First-principles data

* CrSnS₂ [R3̄m, rhombohedral]: HSE12s (remark: not the ground state) volume per atom 21 Å³ per atom